{"formula": "amorphous indium gallium zinc oxide with an atomic ratio of In:Ga:Zn = 2:1:2", "case": "H atom (neighbours Zn at 1.65 Å (which has 3 O), Zn at 1.67 Å (3 O); nearest O at 2.63 and 2.78 Å) at an O vacancy holding one H (charge +1; as H on metal; the missing O was bonded to 1 Ga and 3 Zn; nearest metals Zn at 2.0 Å, Zn at 2.2 Å, Ga at 2.3 Å, Zn at 2.7 Å and Zn at 3.3 Å)", "xc": "r2SCAN", "remark": "such values missed their lab check, which had only other elements; a learned potential made the glass", "quadrupole coupling C_Q of ²H [MHz]": 0.078, "field-gradient asymmetry η": 0.23}
{"formula": "amorphous In-Ga-Zn oxide (In:Ga:Zn = 1:3:6)", "case": "H atom (of a hydroxyl; nearest O at 0.991 and 1.77 Å; its O has Zn at 1.94 Å (which has 4 O), Zn at 1.99 Å (5 O), Zn at 2.07 Å (5 O)) at interstitial H (charge +1; as a hydroxyl; nearest metals Zn at 2.3 Å, Zn at 2.4 Å, Zn at 2.5 Å, Ga at 2.8 Å and Zn at 2.8 Å)", "xc": "HSE06 on r²SCAN geometries", "remark": "such values missed their lab check, which had only other elements; a learned potential made the glass", "quadrupole coupling C_Q of ²H [MHz]": 0.215, "field-gradient asymmetry η": 0.04}